r2SCAN gives CsNH2SO3 [P21/c, monoclinic] a static dielectric constant of 5.5.

r2SCAN and r2SCAN+rVV10 gives Ga2TeS2 [I41md, tetragonal] a static dielectric constant of 8.6.